DFT results

Task: estimate the harmonic transition-state theory on optB88-vdW//rev-vdW-DF2 result for the reaction Nb(CH3)3Cl2* → Nb(CH3)3Cl* + Cl* on Si-terminated NbSi2(10-12) precovered with 6.5 CH3 per nm² (1.53 nm² cell) (remark: the same calculation in rev-vdW-DF2 missed its lab check on clean surfaces' barriers; the barrier may be far too high, as the path may not begin at the reactant's lowest pose; the surface itself rearranges; the layer rearranges into a higher form than its reference, and a lower one may exist; may include a further rebuilding of the surface; no saddle was found on the path; may be too fast, as any rise to the separated fragments isn't counted).
Answer: common logarithm of the reaction probability per surface collision from the gas phase at 300 °C, layer blocking not included -20.0

Task: estimate the r2SCAN ΔSCF on r2SCAN+rVV10 geometries result for an O atom (in C3H9O4Si; bonded to 2 O) of the adsorbed product of the step O-SiHMe(OEt)* + O3 → O-SiH(OEt)(OOOMe)* (earlier: SiHMe(OEt)2 binds at O-H and loses OEt as EtOH) on OH-terminated α-cristobalite SiO₂(101) bearing 4.9 single Si–OH groups per square nanometer (at a coverage of 0.61/nm²) (remark: not checked against measurements; the product may have lower forms).
Answer: initial-state part of the O 1s shift (relative to O bonded to 2 O in gaseous O3) -4.56 eV

Task: estimate the PBEsol on r2SCAN geometries result for Na diffusion via vacancies in W₂C (tungsten semicarbide) [#162] (W-site substitutional–vacancy pair, vacancy also on the W site) (remark: not checked against measurements).
Answer: vacancy–solute binding energy, positive for attraction 0.43 eV

Q: What does LDA on rescaled PBEsol geometries give for the cobalt impurity atom on the (100) facet of Cu (copper) [#225] (surface: vicinal (9 1̄ 1), unreconstructed, step direction: [011], terrace width: 11.4 Å, coverage: 1 Co per 7.6 Å of step, site: step-attached adatom)?
A: The magnetic moment on the Co atom is 1.7 Bohr magnetons.

Task: estimate the BEEF-vdW on rescaled rev-vdW-DF2 geometries result for TiSi₂(131) (C54 structure) with mixed Si/Ti termination and subsurface interstitial O (axes a < b < c, the most weakly bound atom of an adsorbed layer of 9.5 O atoms/nm² (7 per cell), with the others left on the surface, most stable site up to 2.15 Å deep) (remark: the same calculation in rev-vdW-DF2 missed its lab check on pure metals).
Answer: ΔE vs. O(ads) 0.36 eV

Q: What does HSE06 (partly with r2SCAN force constants) + T-matrix and Boltzmann transport give for As incorporated on the Hf sublattice in m-hafnia (q = +1, defect density 1×10²⁰ cm⁻³, without phonon-carrier scattering) (remark: the same calculation in r2SCAN missed its lab check on dopants that give free carriers; the defect's scattering is probably a little low; the host's anharmonic force constants fit less well than usual)?
A: The avg. phonon-defect scattering rate (ΔIFC only, f = 1.5 THz) is 2.0 ns⁻¹, the avg. phonon-defect scattering rate (ΔIFC only, f = 2 THz) is 10 ns⁻¹, the avg. phonon-defect scattering rate (ΔIFC only, f = 3 THz) is 69 ns⁻¹, the avg. phonon-defect scattering rate (ΔIFC only, f = 4 THz) is 68 ns⁻¹, the avg. phonon-defect scattering rate (ΔIFC only, f = 6 THz) is 80 ns⁻¹ and the avg. phonon-defect scattering rate (ΔIFC only, f = 8 THz) is 130 ns⁻¹.

Q: What does DFT-r2SCAN give for Au incorporated on the Hf sublattice in HfZrO₄ (HZO) [#7] (N↑ − N↓ equivalent to 0 μB at q = -1 and 1 μB at q = -2) (remark: the host also self-traps holes; such barriers missed their lab check, and real ones can be far lower)?
A: The classical hole capture barrier at charge -2 from the configuration coordinate diagram is 0.47 eV and the Marcus-theory energy barrier to hole capture, initial charge -2 is 0.31 eV.

Q: What does RPBE on rescaled r2SCAN geometries give for the Mn_Cu-C_i pair in CuAl₂ (copper dialuminide) [#140] (theta phase, supercell of 96 atoms when defect-free) (remark: not checked against measurements; the functionals find different magnetic states; only an order of magnitude, with no vibrational entropy)?
A: The log₁₀ Keq for the pairing reaction X + Y ⇌ XY at 100 °C (dilute limit, concentrations normalized per host atom) is 5.6 and the log₁₀ Keq for the pairing reaction X + Y ⇌ XY at 400 °C (dilute limit, concentrations normalized per host atom) is 3.6.

Q: What does DFT-r2SCAN give for a Ga atom (bonded to 4 O; 3.23 Å from the defect) at an O vacancy (charge +2; the missing O was bonded to 1 In, 1 Ga and 1 Zn; nearest metals In at 2.3 Å, Zn at 2.7 Å, Zn at 2.7 Å, Ga at 3.2 Å and Ga at 3.4 Å) in amorphous In-Ga-Zn-O (In:Ga:Zn = 4:2:3) (remark: such values missed their lab check; a learned potential made the glass; includes a lasting rearrangement of the glass)?
A: The gallium-71 quadrupolar coupling C_Q is -21.3 MHz and the asymmetry ηQ of the quadrupole coupling tensor is 0.81.

Q: What does DFT-r2SCAN give for P occupying Si sites at the coincidence-lattice interface of tetragonal WSi₂(110) against Ta-terminated TaN(0001) (WC structure) (substituting for Si 3.4 Å from the interface plane, one solute atom per 0.71 nm², matched at 4:9 surface cells, rotated by 0.2°, TaN strained by 3.1% and 2.3%) (remark: not checked against measurements; an idealized interface, with no sites tried inside the TaN)?
A: The bulk-to-segregation-site energy difference for the solute, substitutional in bulk WSi₂ as reference (negative = exothermic segregation) is -0.20 eV.

Task: estimate the transition-state theory on HSE06-D3(BJ)//r2SCAN+rVV10 result for the reaction N-SiH2(SiH3)* + NH3 → N-SiH2(NH2)* + SiH4 (co-reactant's ligand exchange; following N-H* + Si3H8 → N-SiH2(SiH3)* + SiH4; the grafted Si is bonded to one NH of the surface) on β-Si₃N₄(0001) (NH₂: 6.0/nm², NH: 6.0/nm²) (slab area 1.50 nm² per cell) (remark: r2SCAN+rVV10 missed its lab check on barriers).
Answer: log10(r/s⁻¹) per free site from the gas at 1 Torr and 100 °C -10.4, log10(r/s⁻¹) per free site from the gas at 1 Torr and 200 °C -8.0, log10(r/s⁻¹) per free site from the gas at 1 Torr and 300 °C -6.4, log10(r/s⁻¹) per free site from the gas at 1 Torr and 400 °C -5.3, decadic logarithm of the unimolecular rate constant (s⁻¹) for reaction of the adsorbed complex at 100 °C -3.3 and decadic logarithm of the unimolecular rate constant (s⁻¹) for reaction of the adsorbed complex at 200 °C -0.2

Q: What does transition-state theory with Eckart tunneling on ωB97M-V//ωB97X-D3(BJ) give for the gas-phase silylation Mo(CH2CHCH2)Cp(CO)2 + SiH2Cl2 → Mo(SiHCl2)Cp(CO)2 + CH3CHCH2 (remark: not checked against measurements; part of the path wasn't followed, so the barrier may be higher)?
A: The log10(k∞/k_coll) at 100 °C is -18.6, the log10(k∞/k_coll) at 200 °C is -15.8, the log10(k∞/k_coll) at 300 °C is -14.0 and the log10(k∞/k_coll) at 400 °C is -12.7.